Computed values

Compound; Space group; Case; Theory; Density of states N(E) averaged over approximately EF ± 0.2 eV [states/eV per atom]; Strain-induced change in total energy [meV/atom]; Uniaxial stress (+ tensile, − compressive) [GPa]
tetragonal Al4 As1 Ga1 N4; No. 119; +1.5% uniaxial strain along [001]; r2SCAN+rVV10; 0.103; 1.210; 2.073